Computed values

compound & system & method & remark & result \\
\hline
low-density amorphous InGaZnO$_{4}$ (5.24 g/cm³) & O atom (bonded to 2 In and 2 Zn; 3.67 Å from the defect) (the higher in coupling of 2 such) at interstitial H (charge +1; as a hydroxyl; nearest metals Zn at 2.5 Å, Zn at 2.5 Å, In at 2.8 Å, In at 2.8 Å and Ga at 2.9 Å) & HSE06 on r²SCAN geometries & such values missed their lab check; a learned potential made the glass; includes a lasting rearrangement of the glass & nuclear quadrupole coupling constant C_Q of ¹⁷O 2.79 MHz \\
a-InGaO (In:Ga = 1:5) & O atom (neighbours Ga at 1.83 Å (which has 4 O), Ga at 1.90 Å (4 O), Ga at 2.05 Å (4 O); 2.29 Å from the defect) at an O vacancy holding one H (charge -1; as H on metal; the missing O was bonded to 3 Ga; nearest metals Ga at 1.8 Å, Ga at 1.9 Å, Ga at 2.2 Å, Ga at 3.3 Å and Ga at 3.9 Å) & HSE06 on r²SCAN geometries & such values missed their lab check; a learned potential made the glass; metals trap two of the electrons, and in HSE06 such forms are almost never as stable as charge +1 & nuclear quadrupole coupling constant C_Q of ¹⁷O 5.59 MHz; quadrupole asymmetry parameter η 0.74 \\